Calculated properties

| crystal | case | functional | vertical displacement of SiF at 112.05 fs [Å] | vertical displacement of SiF at 141.48 fs [Å] |
|---|---|---|---|---|
| Si(100)-(2×1):Cl surface (one Cl per dimer atom) after substitution of F for Cl at 3.4 sites/nm² | recoil ejection of SiF from the surface, SiF group with 3 Si–Si bonds to the solid and its Si at 1.93 Å below the outermost atom, launched as a whole with 8.091 eV along the outward normal, 1.18 nm² surface cell, T = 0 K, single trajectory | r²SCAN molecular dynamics | 3.53 | 4.02 |